Calculated properties

G0W0 with spin-orbit coupling predicts that rhombohedral LiScSe2 in R-3m has a theoretical band gap of 2.46 eV. DFT (r2SCAN) predicts that tetragonal NaZrTcH6 in P4/nmm has a formation energy per atom of -0.42 eV/atom.